OH-covered monoclinic HfO₂(-111) (2.3 terminal OH nm⁻², 2.3 bridging OH nm⁻²), band of the symmetric C-H stretch of CH3 bonded to Si (the lower in wavenumber of 2 such; one mode per cell) at the reacting site after the step O-H* + SiMe2(NMe2)2 → O-SiMe2(NMe2)* + HNMe2, cell area 1.3 nm² / r²SCAN+rVV10 (remark: the product may have lower forms) / mean bond distance of the stretching bonds: 1.099 angstrom / bond-parallel Cartesian force constant k∥ between the two bonded atoms: 28.9 eV/Å²
InGaZnO₄ quenched into the amorphous state at 270 K ps⁻¹, O atom (bonded to 1 In and 3 Ga at 1.86 to 2.20 Å), quenched structure 2, no defects / r²SCAN with semicore states (remark: such values missed their lab check; a learned potential made the glass) / ¹⁷O QCC (C_Q): 2.56 MHz
β-silicon nitride, nearest-neighbor P_{Si}–Oᵢ pair, charge -1, atom: P with 1 O at 1.49 Å and 3 N at 1.66 to 1.69 Å, part of the defect / r2SCAN meta-GGA / ground-state Bader charge of P: 3.50 e
a-SiO₂ with a surface OH coverage of 4.1 per nm², reaction O-[C4H12NSi]* + HfI4 → O-HfI3* + [C4H12NSi]I at a full inhibitor layer of bis(dimethylamino)dimethylsilane (bound by SiMe2(NMe2)2 + H* → SiC4H12N* + C2H7N; 2.1 per nm²), 1.45 nm² supercell / ωB97M-V//r²SCAN+rVV10 (remark: not checked against measurements; one patch of a glass that a learned potential made; the slab has a lower form) / ΔETS (vs. separated reactants): 0.70 eV / activation energy Ea referenced to the adsorbed state: 1.83 eV / energy change of reaction from isolated reactants to adsorbed products: 0.23 eV / overall energy change of reaction from isolated reactants to isolated products: 0.13 eV
hydrogenated amorphous silicon, with 10% H (modelled as H12Si108), one Ne atom, at one cell's bottleneck, in a ring of 16 Si atoms, centred 1.38 Å from the nearest atom of the undisturbed glass, closest contact Ne to H 2.00 Å, at the transition state / r²SCAN+rVV10 (remark: a learned potential made the glass) / atoms-in-molecules (AIM) charge on neon: -0.06 e / maximum host-atom displacement: 0.66 angstrom / strain energy stored in the glass: 0.45 eV
C interstitial at the Σ27 boundary joining (1 -4 1) and (-11 -4 5) planes of two bcc Mo grains, asymmetric, misorientation 35.4°, rank 57 among 67 sites, lowest MLIP energy first, solute density 0.79 nm⁻² / DFT (PBEsol) (remark: not checked against measurements) / segregation energy relative to the most stable bulk Mo site (negative = bound): -0.40 eV
free-standing (0001) film of 9 cation layers cut from layered hexagonal (P63/mmc) AlN, orientation given in the axes of a 3.3 × 3.3 × 4.1 Å cell, both faces clean / one-shot HSE06 on r²SCAN+rVV10 orbitals and geometries (remark: not checked against measurements; the k-mesh can miss a band edge) / IP (average of both sides): 5.89 eV / electron affinity E_vac − EC (avg. of both sides): 1.44 eV / theoretical E_gap (counting any surface states): 4.5 eV
perovskite SrTiO3 with 1 Hf for Ti in 4 formula units, (110) film at -2% biaxial strain, space group P1, pseudocubic axes a ≤ b / DFT (PBEsol) (remark: not checked against measurements; for one orientation of the dopants; omits the quantum motion that keeps real SrTiO3 non-polar; includes local shifts around the defects) / mean polar displacement Δ_Ti along a: 0.059 angstrom / mean polar off-centring of titanium along the b axis: 0.056 angstrom / average polar displacement of Ti along c: 0.016 angstrom
gas-phase dissociative ionization e⁻ + VO(OiPr) → VO + OiPr⁺ (rearranged) + 2 e⁻ / r²SCAN-D4//ωB97X-D3(BJ) (remark: not checked against measurements) / thermodynamic threshold energy at 0 K: 9.47 eV
the gas-phase reaction ScCp3 → ScCp2 + Cp / CCSD(T)//PBE0-D3(BJ) (remark: not checked against measurements) / enthalpy of reaction at 298 K: 317.0 kJ/mol
bare Ru(0001) slab, reaction Hf(NEtMe)4 → Hf(NEtMe)3* + NEtMe* (Hf(NEtMe)4 = tetrakis(ethylmethylamido)hafnium) at a full inhibitor layer of aniline (bound by aniline → C6H6N* + ½ H2; 1.9 per nm²), 1.57 nm² supercell / r²SCAN+rVV10 / Hf–N distance between the reacting atoms in the transition state: 2.84 angstrom / N–Ru distance between the reacting atoms in the transition state: 2.29 angstrom
pristine Si₀.₅Ge₀.₅(100) with buckled dimers in a p(2×2) arrangement, C atom (bonded to H, N and C; one of 2 alike) of intact adsorbed pyridine, surface coverage 0.82 nm⁻² / HSE06 ΔSCF on r²SCAN+rVV10 geometries (remark: one random arrangement of the alloy; less sure, as electrons probably drifted into a level that the hole pulls down) / C 1s binding energy (referenced to the vacuum level of the adsorbate-free surface, calibrated to one measured line): 291.04 eV
the gas-phase reaction La(iPr-fmd)3 + HF → LaF(iPr-fmd)2 + HiPr-fmd, iPr-fmd: N,N'-diisopropylformamidinato / r²SCAN-D4//PBE0-D3(BJ) (remark: not checked against measurements) / enthalpy of reaction at 298 K: -48.2 kJ/mol
amorphous mixed oxide of indium, gallium and zinc in the atomic proportions 4:2:3, In atom (bonded to 6 O at 2.10 to 2.41 Å), quenched structure 1, no defects / r²SCAN with semicore states (remark: such values missed their lab check, which had only other elements; a learned potential made the glass) / ¹¹⁵In C_Q: -253 MHz
isolated Br⁰–Hg⁰ atom pair, zero of energy at infinitely separated atoms, lowest electronic state obtained / scalar-relativistic r²SCAN (remark: not checked against measurements) / interatomic potential at 1.4 Å: 40.31 eV / interatomic potential at 1.5 Å: 25.99 eV / interatomic potential at 1.6 Å: 16.50 eV / interatomic potential at 1.8 Å: 5.998 eV / interatomic potential at 2 Å: 1.453 eV / interatomic potential at 2.2 Å: -0.376 eV
elementary step Mo(NH₃)I* → MoI* + NH₃* on the Mo/N termination of β-Mo₂N(001) / RPBE//rev-vdW-DF2 (remark: this method puts whole depositions too far uphill; the program warned about an electronic state) / reaction energy E_rxn, non-interacting separate adsorbates: 0.27 eV
macedonite (lead titanate), point defect Hᵢ / r²SCAN with HSE06 band edges (remark: a lower state may be missing; the host's gap is unsure) / (+/-) charge transition level above the VBM: 2.72 eV / (+/-) charge transition level below the CBM: 0.34 eV
SiMe4 adsorbed on bare Si(100), with buckled dimers (p(2×2)), molecular adsorption, coverage 0.85 nm⁻² / r²SCAN+rVV10 / distortion energy of the surface on adsorption: 0.01 eV / deformation energy of the adsorbate: 0.02 eV / interaction energy between the deformed adsorbate and the deformed surface: -0.51 eV / nonlocal correlation contribution to the adsorption energy (dispersion): -0.29 eV
orthorhombic Y₃AlC₃ (#51), DFT-r2SCAN optimised structure, b0 < a0 < c0 / LAK + Boltzmann transport with a constant mean free path (remark: not checked against measurements; without dispersion, so weakly bound layers or chains may lie too far apart) / transverse orbital magnetoresistance ratio averaged over three axes for field times mean free path of 100 T nm: 0.77 % / transverse orbital magnetoresistance ratio averaged over three axes for field times mean free path of 1000 T nm: 34 % / longitudinal orbital MR (three-axis average, field × mean free path = 100 T nm): 0.26 % / longitudinal orbital MR (three-axis average, field × mean free path = 1000 T nm): 6.3 %
AlHCl₂(ads) → AlHCl(ads) + Cl(ads) on Al-terminated θ-phase CuAl₂(001) / harmonic transition-state theory on RPBE//rev-vdW-DF2 / log10 k_fwd (s⁻¹) at 200 °C: 10.8 / log10 k_fwd (s⁻¹) at 300 °C: 11.1 / log10 k_fwd (s⁻¹) at 400 °C: 11.4 / base-10 logarithm of the per-site reverse rate constant in s⁻¹ at 300 °C and unit coverages: 10.2 / log10 of the reactive sticking coefficient at 300 °C: 0.0
gaseous LaH3⁻, doublet, anion of: lanthanum trihydride / ωB97X-D3(BJ) / distance between the central La atom and a coordinating H atom: 2.214 angstrom / θ_H-La-H: 110 deg
gas-phase reaction Lu(OiPr)3 → Lu(OH)(OiPr)2 + propene / transition-state theory on ωB97M(2)//PBE0-D3(BJ) (remark: not checked against measurements) / log10 of the high-pressure-limit unimolecular rate constant k∞ in s⁻¹ at 200 °C: -18.2 / log10 of the high-pressure-limit unimolecular rate constant k∞ in s⁻¹ at 300 °C: -12.8 / log10 of the high-pressure-limit unimolecular rate constant k∞ in s⁻¹ at 400 °C: -9.0
appearance of F⁺ from gaseous HfHF under electron impact (co-products: HfH + 2 e⁻) / CCSD(T)//ωB97X-D3(BJ) (remark: not checked against measurements) / thermodynamic threshold energy at 0 K: 24.10 eV
Rh(CH₂CHCH₂)₃/Al(CH₃CH(CH₂)CH₃)3 thermal ALD process for RhAl on Al/Rh-terminated RhAl(110), doses: 10 Pa for 2 s then 100 Pa for 10 s, with 5 s purges / a mean-field microkinetic model on r²SCAN+rVV10//rev-vdW-DF2 (worse than guessing on published processes) (remark: this model missed its lab check; the model has no sink for the precursor's carbon, so any that stays limits growth; no growth of RhAl, with solid C favoured; that may be false, as this functional puts deposition too far uphill; not yet steady) / net growth per cycle of aluminum at a deposition temperature of 200 °C: 0.00 atoms/nm² / net growth per cycle of rhodium at a deposition temperature of 200 °C: 0.00 atoms/nm²